First-principles data

Mn8Co in I4/mmm, #139 / r²SCAN, for the best-conducting or the mean polarisation (remark: above a zero of ε1 at 1.32 eV that is too damped to count) / lowest plasmon energy (best-conducting or mean polarization) 14.37 eV
Sc7Ga2Te2 in Imm2, #44, wavelength: 633, thickness: 10 / PBEsol, for the best-conducting or the mean polarisation (remark: above a zero of ε1 at 0.59 eV that is too damped to count) / lowest plasmon energy (best-conducting or mean polarization) 14.62 eV
Hf3Co2Si3 in Cmcm / r²SCAN, for the best-conducting or the mean polarisation (remark: above a zero of ε1 at 0.68 eV that is too damped to count) / lowest plasmon energy (best-conducting or mean polarization) 19.62 eV
Sc3Ge4 in Cmcm, #63 / r²SCAN, for the best-conducting or the mean polarisation (remark: above a zero of ε1 at 0.65 eV that is too damped to count) / lowest plasmon energy (best-conducting or mean polarization) 16.42 eV
Sm2TlH2 in I4/mmm, #139 / r²SCAN, for the best-conducting or the mean polarisation (remark: above a zero of ε1 at 1.04 eV that is too damped to count) / lowest plasmon energy (best-conducting or mean polarization) 11.46 eV
Ac3SnSe2 in C2/c, #15 / r²SCAN+rVV10, for the best-conducting or the mean polarisation (remark: above a zero of ε1 at 1.00 eV that is too damped to count) / lowest plasmon energy (best-conducting or mean polarization) 11.72 eV
Fe7Co in Im-3m, #229 / r²SCAN+rVV10, for the best-conducting or the mean polarisation (remark: above a zero of ε1 at 2.06 eV that is too damped to count) / lowest plasmon energy (best-conducting or mean polarization) 7.10 eV
Ta3Te2 in I4/mmm, #139 / r²SCAN, for the best-conducting or the mean polarisation (remark: above a zero of ε1 at 0.98 eV that is too damped to count) / lowest plasmon energy (best-conducting or mean polarization) 20.24 eV
AuSb in Fm-3m, #225, wavelength: 633, thickness: 10 / r²SCAN, for the best-conducting or the mean polarisation / lowest plasmon energy (best-conducting or mean polarization) 9.61 eV
Ca2Pd2Bi in Fdd2, #43 / r²SCAN, for the best-conducting or the mean polarisation (remark: above a zero of ε1 at 0.20 eV that is too damped to count) / lowest plasmon energy (best-conducting or mean polarization) 10.29 eV
CrTi3Te6 in R-3 / r²SCAN, for the best-conducting or the mean polarisation (remark: above a zero of ε1 at 0.34 eV that is too damped to count) / lowest plasmon energy (best-conducting or mean polarization) 17.39 eV
SmAu2Si2 in I4/mmm / r²SCAN, for the best-conducting or the mean polarisation (remark: above a zero of ε1 at 1.65 eV that is too damped to count) / lowest plasmon energy (best-conducting or mean polarization) 15.26 eV
MnVS3 in P2_1/m, #11 / r²SCAN, for the best-conducting or the mean polarisation (remark: above a zero of ε1 at 0.29 eV that is too damped to count) / lowest plasmon energy (best-conducting or mean polarization) 20.87 eV
CrB-type SrSi / r²SCAN, for the best-conducting or the mean polarisation (remark: above a zero of ε1 at 0.70 eV that is too damped to count) / lowest plasmon energy (best-conducting or mean polarization) 12.08 eV
Nd2ZnSi3 in P6/mmm, #191 / r²SCAN, for the best-conducting or the mean polarisation (remark: above a zero of ε1 at 1.15 eV that is too damped to count) / lowest plasmon energy (best-conducting or mean polarization) 14.89 eV
HfTaNi6 in P-6m2, wavelength: 1240, thickness: 10 / r²SCAN, for the best-conducting or the mean polarisation (remark: above a zero of ε1 at 0.73 eV that is too damped to count) / lowest plasmon energy (best-conducting or mean polarization) 10.71 eV